[PBEsol ΔSCF on r²SCAN+rVV10 geometries] α-cristobalite SiO2(101) slab with single (Q3) silanols at a coverage of 4.9 nm⁻², Al atom (in C3H8AlO2; bonded to 2 O, and to 2 O of the surface) of the adsorbed product of the step O-AlMe(OiPr)* + H2O → O-Al(OH)(OiPr)* + CH4 (earlier: AlMe2(OiPr) monomer binds at O-H and loses Me as CH4), coverage 0.61 per nm² (remark: its lab check passed, but had no case like this; its calibration, in a metal, may not carry over; the product may have lower forms): core-level Al 2p3/2 binding energy (from the vacuum level of the adsorbate-free surface, calibrated to one measured line) = 79.73 eV
[PBEsol ΔSCF on r²SCAN+rVV10 geometries] bare, unpassivated (110) NiAl, surface Al atom (bonded to 6 Ni and 2 Al, and to Cl of the adsorbate; 0.2 Å above the adsorbate-free surface's top heavy atom; one of 2 alike) beside intact adsorbed AlMeCl2, coverage 1.08 per nm² (remark: its lab check passed, but had no case like this; its calibration, in a metal, may not carry over): core-level Al 2p3/2 binding energy (from the Fermi level, calibrated to one measured line) = 72.91 eV